- BaKO₆Ta₂ [Fm3̄m]: vdW-DF3-opt1 theoretical bandgap 0.00 eV
- Sb2O3 [R-3c]: PBE0 theoretical bandgap 3.79 eV; vs measured: Sb2O3 (phase not stated): band gap 4.2 eV
- LaPd4Al3 [R-3m]: DFT-PBEsol theoretical bandgap 0.00 eV
- As₂Ca₃Hg₃Sb [P6̄2m]: DFT-PBEsol theoretical bandgap 0.00 eV
- AlAs₂In₄P₃ [Imm2]: SCAN theoretical bandgap 0.72 eV
- Ni8As2P [C2/m]: HISS theoretical bandgap 0.00 eV
- Ag₆Al₅Ti [Cmmm], biaxial ε_∥ = +1.5%, (001) plane: DFT (r2SCAN) theoretical bandgap 0.00 eV
- SnSTe [Pmna]: OFR2 theoretical bandgap 0.00 eV
- Pd₈TaZr [Cmmm]: hybrid DFT (HSE06) theoretical bandgap 0.00 eV
- P₂S₃ [P2₁/c], constrained to the As₂S₃ lattice: TASK theoretical bandgap 2.71 eV
- Ag₃Cu₅ [P2/m], biaxial ε_∥ = +3%, (001) plane: hybrid DFT (HSE06) theoretical bandgap 0.00 eV
- AuPd₅ [P4/mmm]: revTPSS theoretical bandgap 0.00 eV